Calculated properties

DFT-HSE06 gives Sn2AlCu7Pd2 (Imm2) (remark: doubtful: it includes the strain energy of another functional's geometry) an energy of mixing from Pd2Cu7Sn3 and Pd2Cu7Al3 in the Imm2 structure of 6.032 meV/atom.